{"formula": "hexagonal NbSi2", "case": "(0001) facet, thickness t = 11.0 Å", "xc": "DFT (PBEsol)", "E_vac − EF [eV]": 4.14, "expt.": "NbSi2 (P6222): work function = 4.19 eV (298 K)"}
{"formula": "Sn2GeSi", "sg": "No. 8", "case": "(010) facet, thickness t = 11.0 Å", "xc": "DFT (LDA)", "E_vac − EF [eV]": 4.30}
{"formula": "TiCo2Al", "sg": "No. 123", "case": "(110) facet, thickness t = 8.3 Å", "xc": "DFT (PBE)", "E_vac − EF [eV]": 4.50}
{"formula": "WMo2", "sg": "P-3m1", "case": "(0001) surface, 10.9 Å film", "xc": "DFT (PBEsol)", "E_vac − EF [eV]": 4.10}